Calculated properties

Q: What does PBEsol on HSE06 geometries give for W on the Al site in wurtzite aluminum nitride (charge +1, spin 1, about C3v symmetry, nucleus: N with 3 Al at 1.90 to 1.92 Å and 1 W at 1.97 Å, 1.97 Å from the atom with the most spin, mean of 3 alike)?
A: The isotropic hyperfine parameter A_iso of ¹⁴N is -1.52 MHz, the nitrogen-14 anisotropic hyperfine parameter (A∥ − a)/2 is 1.51 MHz, the quadrupolar coupling constant CQ for nitrogen-14 is -0.44 MHz and the Voronoi atomic spin population ρ is 0.095 electrons.

Q: What does DFT-HSE06 give for Ru on the Ga site in wurtzite gallium(III) nitride in #186 (charge -1, spin 2, about Cs symmetry, nucleus: N with 3 Ga at 1.89 to 1.91 Å and 1 Ru at 2.16 Å, 2.16 Å from the atom with the most spin) (remark: the ground state is unsure)?
A: The isotropic hyperfine parameter A_iso of ¹⁴N is 5.11 MHz, the nitrogen-14 anisotropic hyperfine parameter (A∥ − a)/2 is 0.80 MHz, the quadrupolar coupling constant CQ for nitrogen-14 is -0.91 MHz, the EFG asymmetry (Vxx − Vyy)/Vzz is 0.52, the Voronoi atomic spin population ρ is 0.155 electrons and the local s-channel spin population (PAW-sphere projection) is 0.008 electrons.

Q: What does r2SCAN on HSE06 geometries give for a complex of Mg on the Si site and P on the Si site in β-silicon nitride (charge 0, spin 1/2, about C1 symmetry, nucleus: N with 2 Si at 1.74 Å and 1 Mg at 2.00 Å, with the most spin) (remark: in a test radical the isotropic part was over 25% off the all-electron value)?
A: The isotropic hyperfine parameter A_iso of ¹⁴N is 43.0 MHz and the nitrogen-14 anisotropic hyperfine parameter (A∥ − a)/2 is 33.9 MHz.

Q: What does DFT-HSE06 give for a complex of Al on the B site and Si on the B site in h-boron nitride (at the measured lattice, charge 0, spin 1/2, about C1 symmetry, nucleus: N with 2 B at 1.42 to 1.44 Å and 1 Si at 1.70 Å, 1.7 Å from the atom with the most spin)?
A: The isotropic hyperfine parameter A_iso of ¹⁴N is 20.7 MHz, the nitrogen-14 anisotropic hyperfine parameter (A∥ − a)/2 is 2.74 MHz, the quadrupolar coupling constant CQ for nitrogen-14 is -1.00 MHz, the EFG asymmetry (Vxx − Vyy)/Vzz is 0.08, the Voronoi atomic spin population ρ is 0.051 electrons and the local s-channel spin population (PAW-sphere projection) is 0.007 electrons.